Computed values

| compound | system | theory | remark | seg. energy vs. mid-slab position (negative = favourable) [eV per Si] |
|---|---|---|---|---|
| slab model of the monoclinic ZrO$_2$ ($\bar{1}$11) surface (P21/c, free-standing, 6 cation layers) | with 2 H2O taken up on each face, doped with 1 Si for Zr per 44 Å² cell, dopants in the second cation layer | r²SCAN on r²SCAN+rVV10 geometries | the same calculation in r2SCAN+rVV10 missed its lab check | -0.478 |